Calculated properties

r²SCAN + spin-orbit coupling predicts that Co$_{4}$Mn$_{3}$Ge [I4/mmm, #139] has a magneto-crystalline anisotropy energy density K$_{MCA}$ of 0.23 MJ/m³, a MCA energy of 0.019 meV per magnetic atom, a magnetocrystalline anisotropy field μ₀H_A of 0.35 T, a dimensionless magnetic hardness (κ) of 0.32 and an upper limit of the energy product of 359 kJ/m³.
r²SCAN + spin-orbit coupling gives Fe$_{2}$As$_{3}$Te [Pm, #6] a magneto-crystalline anisotropy energy density K$_{MCA}$ of 0.29 MJ/m³ and a MCA energy of 0.092 meV per magnetic atom.
r²SCAN + spin-orbit coupling predicts that Co$_{4}$Hf$_{3}$Sc [Pmmm, #47] has a magneto-crystalline anisotropy energy density K$_{MCA}$ of 0.070 MJ/m³ and a MCA energy of 0.014 meV per magnetic atom.
r²SCAN + spin-orbit coupling predicts that CsMnZrSe3 [Cmcm] has a magneto-crystalline anisotropy energy density K$_{MCA}$ of 0.012 MJ/m³, a MCA energy of 0.012 meV per magnetic atom, a magnetocrystalline anisotropy field μ₀H_A of 0.11 T, a dimensionless magnetic hardness (κ) of 0.43 and an upper limit of the energy product of 15 kJ/m³.
r²SCAN + spin-orbit coupling gives TiMn$_{2}$CdO$_{6}$ [R3, #146] a magneto-crystalline anisotropy energy density K$_{MCA}$ of 0.015 MJ/m³ and a MCA energy of 0.0053 meV per magnetic atom.
r²SCAN + spin-orbit coupling gives MnFeAl [P4/nmm] a magneto-crystalline anisotropy energy density K$_{MCA}$ of -0.95 MJ/m³ and a MCA energy of -0.12 meV per magnetic atom.
r²SCAN + spin-orbit coupling gives Co4Ni5 [I4/mmm] a magneto-crystalline anisotropy energy density K$_{MCA}$ of 0.14 MJ/m³, a MCA energy of 0.0093 meV per magnetic atom, a magnetocrystalline anisotropy field μ₀H_A of 0.26 T, a dimensionless magnetic hardness (κ) of 0.31 and an upper limit of the energy product of 225 kJ/m³.
r²SCAN + spin-orbit coupling gives Y3Fe2Co7 [R-3m] a magneto-crystalline anisotropy energy density K$_{MCA}$ of -0.097 MJ/m³ and a MCA energy of -0.012 meV per magnetic atom.
r²SCAN + spin-orbit coupling gives V4FeRu [P4/mmm] a magneto-crystalline anisotropy energy density K$_{MCA}$ of 0.047 MJ/m³ and a MCA energy of 0.0076 meV per magnetic atom.
r²SCAN + spin-orbit coupling predicts that InMn$_{4}$Zr$_{5}$ [P4/mmm, #123] has a magneto-crystalline anisotropy energy density K$_{MCA}$ of 0.083 MJ/m³ and a MCA energy of 0.025 meV per magnetic atom.
r²SCAN + spin-orbit coupling predicts that CrZr$_{6}$Sb$_{2}$ [P$\bar{6}$2m, #189] has a magneto-crystalline anisotropy energy density K$_{MCA}$ of 0.026 MJ/m³ and a MCA energy of 0.032 meV per magnetic atom.
r²SCAN + spin-orbit coupling gives SrFeTeO6 [P-31c] a magneto-crystalline anisotropy energy density K$_{MCA}$ of 1.26 MJ/m³, a MCA energy of 0.97 meV per magnetic atom, a magnetocrystalline anisotropy field μ₀H_A of 8.4 T, a dimensionless magnetic hardness (κ) of 3.34 and an upper limit of the energy product of 28 kJ/m³.